First-principles data

r2SCAN ΔSCF on r2SCAN+rVV10 geometries gives a surface Si atom (bonded to 3 Si, and to F of the adsorbate; 1.5 Å below the adsorbate-free surface's top heavy atom) beside reacted XeF2 (split into Xe (with no bond to the surface) and 2 × F (on Si)) on dimerized Si(100) (2×1) fully covered by OH/H pairs, one per dimer, with the OH groups in line along one side of the row (coverage 0.85 per nm²) (remark: its lab check passed, but had no case like this; other products may be lower) a Si 2p3/2 core ionization energy (relative to the vacuum level of the surface with no adsorbate, calibrated using one experimental peak) of 104.85 eV, an E_B(Si 2p3/2) − E_B(substrate Si 2p3/2) of 1.28 eV, an initial-state term of ΔE_B(Si 2p3/2) relative to the substrate line of 0.87 eV and a Si 2p3/2 XPS shift due to final-state effects, measured from the substrate's own peak of 0.41 eV.
HSE06 ΔSCF on r2SCAN+rVV10 geometries predicts that a surface Si atom (bonded to 3 O, and to C of the adsorbate; 1.7 Å below the adsorbate-free surface's top heavy atom) beside reacted GaMe (split into GaHO (with OH from the slab, with no bond to the surface) and CH3 (on Si)) on α-cristobalite SiO₂(101) slab with single (Q3) silanols at a coverage of 4.9 nm⁻² (coverage 0.61 per nm²) (remark: its lab check passed, but had no case like this; other products may be lower) has a Si 2p3/2 core ionization energy (relative to the vacuum level of the surface with no adsorbate, calibrated using one experimental peak) of 107.93 eV and an E_B(Si 2p3/2) − E_B(substrate Si 2p3/2) of -0.76 eV.
PBEsol ΔSCF on r2SCAN+rVV10 geometries predicts that a surface Si atom (bonded to 4 Ni and Si, and to O of the adsorbate; 0.1 Å below the adsorbate-free surface's top heavy atom; one of 2 alike) beside intact adsorbed hexafluoroacetylacetone (enol) on pristine (010) facet of Pnma NiSi (smallest lattice constant b) (coverage 0.89 per nm²) (remark: its lab check passed, but had no case like this; the thin slab distorts; the surface is metastable, as it has a lower form) has a Si 2p3/2 core-level binding energy (CLBE, Fermi-level reference, aligned to one measured peak) of 100.18 eV and an E_B(Si 2p3/2) − E_B(substrate Si 2p3/2) of 0.42 eV.
PBEsol ΔSCF on r2SCAN+rVV10 geometries predicts that a Si atom (bonded to 2 N and 2 C) of intact adsorbed SiMe2(NMe2)2 on fluorinated monoclinic HfO2(-111), with 18.3 F per nm² (coverage 0.76 per nm²) (remark: its lab check passed, but had no case like this; the surface is metastable, as it has a lower form; a bond of the surface opens) has a Si 2p3/2 core ionization energy (relative to the vacuum level of the surface with no adsorbate, calibrated using one experimental peak) of 108.80 eV.
PBEsol ΔSCF on r2SCAN+rVV10 geometries predicts that a Si atom (bonded to 3 Cl and Si, and to Si of the surface) of intact adsorbed Si2Cl6 on bare (001) surface of C54-TiSi₂ (coverage 0.64 per nm²) (remark: its lab check passed, but had no case like this; the thin slab distorts; the surface is metastable, as it has a lower form; partly dissociated, with a bond stretched by over 18%; at best metastable, as a reacted form is lower; a bond of the surface opens) has a Si 2p3/2 core-level binding energy (CLBE, Fermi-level reference, aligned to one measured peak) of 101.27 eV and an E_B(Si 2p3/2) − E_B(substrate Si 2p3/2) of 2.11 eV.
r2SCAN ΔSCF on r2SCAN+rVV10 geometries gives a Si atom (in Cl2Si; bonded to 2 Cl, and to 2 N of the surface) of the adsorbed product of the step N-H* + N-SiCl3* → (N)2SiCl2* + HCl (earlier: SiCl4 binds at N-H and loses Cl as HCl) on β-Si₃N₄(0001) termination carrying 6.0 NH₂ + 6.0 NH per nm² (coverage 0.67 per nm²) (remark: its lab check passed, but had no case like this; the product may have lower forms) a Si 2p3/2 core ionization energy (relative to the vacuum level of the surface with no adsorbate, calibrated using one experimental peak) of 106.41 eV, an E_B(Si 2p3/2) − E_B(substrate Si 2p3/2) of 1.74 eV, an initial-state term of ΔE_B(Si 2p3/2) relative to the substrate line of 1.63 eV and a Si 2p3/2 XPS shift due to final-state effects, measured from the substrate's own peak of 0.11 eV.